HSE06 with independent particles, at long wavelengths run on Cs2WSe2S2 in Pnma, wavelength: 589 finished: HSE06 independent-particle refractive index in the long-wavelength limit = 2.16, static-limit birefringence Δn(0) at the HSE06 independent-particle level = 0.081
HSE06 with independent particles, at long wavelengths run on AgMgF5 in C2/c, wavelength: 193 finished: HSE06 independent-particle refractive index in the long-wavelength limit = 1.64, static-limit birefringence Δn(0) at the HSE06 independent-particle level = 0.316
HSE06 with independent particles, at long wavelengths run on Ba3LaSb3 in R3c, wavelength: 365 finished: HSE06 independent-particle refractive index in the long-wavelength limit = 3.24, static-limit birefringence Δn(0) at the HSE06 independent-particle level = 0.054
HSE06 with independent particles, at long wavelengths run on Cu2AlGe2Si2BAs8 in P-4, wavelength: 193 finished: HSE06 independent-particle refractive index in the long-wavelength limit = 3.42, static-limit birefringence Δn(0) at the HSE06 independent-particle level = 0.002
HSE06 with independent particles, at long wavelengths run on BaLa2MnSeS4 in I4/mcm, wavelength: 193 finished: HSE06 independent-particle refractive index in the long-wavelength limit = 2.47, static-limit birefringence Δn(0) at the HSE06 independent-particle level = 0.033
HSE06 with independent particles, at long wavelengths run on Bi8TiF6 in P1, wavelength: 193 finished: HSE06 independent-particle refractive index in the long-wavelength limit = 3.29, static-limit birefringence Δn(0) at the HSE06 independent-particle level = 0.245
HSE06 with independent particles, at long wavelengths run on LiSbS2 in R-3m, wavelength: 248 finished: HSE06 independent-particle refractive index in the long-wavelength limit = 3.18, static-limit birefringence Δn(0) at the HSE06 independent-particle level = 0.216
HSE06 with independent particles, at long wavelengths run on Li2FeRhO4 in P2/m, wavelength: 193 finished: HSE06 independent-particle refractive index in the long-wavelength limit = 2.19, static-limit birefringence Δn(0) at the HSE06 independent-particle level = 0.221